Computed values

optB88-vdW gives a sheet of W2Mo2STe7 (space group Pm) (2 layers) a N(E) within ~0.2 eV of EF of 0.303 states/eV per atom.
PBE predicts that a substitutional C impurity at the Si site (CSi) in MnP-type palladium monosilicide (space group Pnma) (on 1 of 16 sublattice sites) has an energy of substitution of 3.46 eV.
LAK gives a c-boron nitride(110) slab (film thickness 8.9 Å) a calculated band gap of 3.19 eV. In experiments on bulk BN (zincblende, F-43m), the band gap is 6.4 eV (300 K).
PBEsol+D3(BJ) gives a Sn2Ge2C(010) slab (space group Cm) (film thickness 5.9 Å) a VBM depth below vacuum of 4.35 eV.
LDA predicts that a TiGeSi(010) slab (space group Fdd2) (film thickness 4.3 Å) has a work function φ of 4.39 eV.
r2SCAN predicts that a substitutional Ta impurity at the Ti site (TaTi) in TiNbB2 (space group Amm2) (on 1 of 7 sublattice sites) has an energy of substitution of -0.07 eV.
optB88-vdW gives a nanosheet of 1T-Nb2CS2 (2-layer stack) a N(E) within ~0.2 eV of EF of 0.267 states/eV per atom.
SevenNet-0 (machine-learned potential) predicts that a RuCoAl2(110) slab (space group P4/mmm) (film thickness 4.1 Å) has a surface energy per unit area of 2.20 J m⁻².
PBEsol gives Y3In2Al2GaN8 (space group Cm) an electron effective mass m* of 0.49 m₀.
optB88-vdW gives a WTiO4(010) slab (space group Cmmm) (film thickness 6.9 Å) a work function φ of 5.31 eV.
PET-MAD-S 1.6 (machine-learned potential) predicts that a substitutional P impurity at the Si site (PSi) (site 3 of 15) in ordered Ge0.0625Si0.9375 (space group Cm) (on 1 of 45 sublattice sites) has an energy of substitution of 0.10 eV.
PBEsol gives a PdNi(11-20) slab (space group R-3m) (film thickness 6.7 Å) (remark: doubtful: it includes the strain energy of another functional's geometry) a surface energy per unit area of 2.26 J m⁻².
r2SCAN predicts that a neutral Si antisite on the Ta site (SiTa) in TiTaSi4 (space group F222) (48-atom supercell, referenced to the pure elements) has an E_form of 5.08 eV.
WC predicts that a nanosheet of CdI2-type hafnium diselenide (4-layer stack) has a CBM depth below vacuum of 5.19 eV.
LDA gives the (010) surface of PbSO3 (space group P21/m) (5.4 Å film) a CBM depth below vacuum of 2.94 eV.
PBEsol predicts that a Ga3PAs2(10-10) slab (space group P63mc) (film thickness 3.4 Å) has a surface energy per unit area of 0.53 J m⁻².
optB86b-vdW gives a substitutional N impurity at the C site (NC) in B1 germanium carbide (on 1 of 16 sublattice sites) (remark: doubtful: it includes the strain energy of another functional's geometry) an energy of substitution of -2.07 eV.
PBEsol gives a substitutional Zr impurity at the Ti site (ZrTi) in TiWCN (space group P3m1) (x_Zr = 25%) a unit-cell parameter a of 2.912 Å, a lattice parameter c of 5.619 Å, an average nearest-neighbor distance at the 6-coordinate dopant site of 2.259 Å and a per-atom volume change ΔV/V0 of 2.857 %.
LDA predicts that a neutral N interstitial in Hf2ZrCN2 (space group P3m1) (24-atom cell, from the pure elements) (remark: doubtful: it includes the strain energy of another functional's geometry) has an E_form of 1.79 eV.
r2SCAN predicts that a neutral Ti vacancy in A15 Ti3Ir (space group Pm-3n) (32-atom cell, Ir-rich) has an E_form of 1.54 eV.
PBE predicts that cubic strontium fluoride has a formation energy from the elements of -3.92 eV per atom. Experiment gives it a formation enthalpy of -1217.7 kJ/mol (298 K).
r²SCAN+D3(BJ) predicts that Hf2ZrS4Se2 (space group Cm) has a formation energy from the elements of -1.78 eV per atom.
HSE06 gives ordered Ta0.25Nb0.75O2 (space group Pmmm) a calculated band gap of 0.00 eV.
PBE gives a scheelite-type zirconium germanate(001) slab (film thickness 10.5 Å) (remark: doubtful: it includes the strain energy of another functional's geometry) a surface energy per unit area of 0.80 J m⁻².
PBE+D3 predicts that a nanosheet of ordered Cd0.5Zn0.5Br2 (space group C2/m) (thickness 1 layer) (remark: doubtful: it includes the strain energy of another functional's geometry) has a formation energy from the elements of -1.00 eV per atom.
PBEsol gives a CrMnTe2(11-20) slab (space group P-3m1) (film thickness 8.2 Å) a mean nearest-neighbour distance of 2.691 Å, a slab thickness between the outermost nuclei of 6.434 Å and a closest atom–atom distance of 2.665 Å.
HSE06@PBE predicts that a nanosheet of bismuth(III) sulfide (space group R-3m) (thickness 1 layer) has a CBM depth below vacuum of 5.07 eV.
PBE predicts that a Na2PdAs2(100) slab (space group Cmcm) (film thickness 6.0 Å) has a VBM depth below vacuum of 2.50 eV.
SevenNet-l3i5 (machine-learned potential) gives a neutral missing Mg atom (VMg) in ordered Mg0.5Cd0.5SnO3 (space group R3) (40-atom supercell, referenced to the pure elements) an E_form of 7.75 eV.
LDA gives the (11-20) surface of wurtzite GaP (space group P63mc) (9.6 Å film) a surface energy per unit area of 0.88 J m⁻². Experiment gives GaP (zinc-blende, F-43m) a surface energy of 1.9 J/m² ((110) face).
PBE gives Li5Cl3Br2 (space group R-3m) (remark: doubtful: it includes the strain energy of another functional's geometry) a formation energy from the elements of -1.76 eV per atom.
PBE gives LaAsO4 (space group I41/amd) a unit-cell parameter a of 7.472 Å, a lattice parameter c of 6.616 Å, a crystal density of 4.996 g cm⁻³, a mean nearest-neighbour distance of 1.849 Å and a mean La–neighbor distance (8 nearest neighbors) of 2.523 Å.